DFT results

r2SCAN gives La8Al2Sn (Immm) an imaginary dielectric function ε2 (interband only) at 3 eV of 11 and an imaginary dielectric function ε2 (interband only) at 5 eV of 5.7.

r2SCAN gives Sc2MgAl9 (P4/mmm) a scandium 3d occupation number per atom of 2.2, an occupied Sc 3d band centre relative to EF of -2.17 eV, an aluminum 3p occupation number per atom of 2.3 and an occupied Al 3p band centre relative to EF of -3.77 eV.